Simulation summary

DFT (r2SCAN) predicts that Ca2Pt3Ga (space group #166) has a colour parameter L* of 84, a CIELAB red-green coordinate a* of 0.00, a CIE b* of 11 and a C*_ab of 11.